ZnBe3Mo4N8 (space group R3m) by DFT-PBEsol => bulk modulus B 283 GPa
FeZrO4 (space group Pc) by r²SCAN+U => average volume per atom 11 Å³ per atom
NiPd2F6 (space group P21/c) by r²SCAN+U => average volume per atom 13 Å³ per atom
NaMnAs (space group P4/nmm) by DFT-HSE06 => computed minimum direct band gap 1.87 eV
(111) Co4H surface (space group Pm-3m), another cut by DFT-r2SCAN => specific surface energy 2.0 J/m^2
Fe4CoNiPd2Al8 (space group P3m1) by PBEsol+DMFT at 600 K with a fixed double counting => magnetic-ion PDOS normalized to the total DOS at the poorer DMFT gap edge (0 when the gap is absent or determined by a wide band) 0.00 %
Cd4As2IF (space group I-42m) by r²SCAN+rVV10 => net magnetization 0.0 Bohr magnetons per atom
YBiCo2Se5 (space group C2) by r²SCAN+rVV10 => site magnetic moment (max.) 2.27 Bohr magnetons, μ0M 0.00 T, energy advantage of parallel spin alignment over the best alternative arrangement -171 meV per magnetic atom
Co2GeTe5 (space group P2/m) by r²SCAN+rVV10 => average volume per atom 24 Å³ per atom
Na2CdZnBr4 (space group I-42m) by DFT-HSE06 => computed minimum direct band gap 3.02 eV, computed E_gap with SO coupling 2.40 eV
(102) anticotunnite Li2O surface by DFT-r2SCAN => specific surface energy 0.9 J/m^2
(001) ZrTiCr2Ge2 surface (space group P4/nmm) by DFT-r2SCAN => work function 3.5 eV